Computed values

1. ordered Sn$_{0.25}$Ge$_{0.75}$ (P$\bar{3}$m1), +1.6% (0001) biaxial strain, out-of-plane dimension fixed: DFT-LDA wavenumber of the lowest-lying optical phonon at the Brillouin zone centre (negative if imaginary) 41.06 cm⁻¹
2. Sr2PbTi3O9 (P4/mmm), at 16 GPa: DFT (PBE) electron effective mass m* 0.58 m_e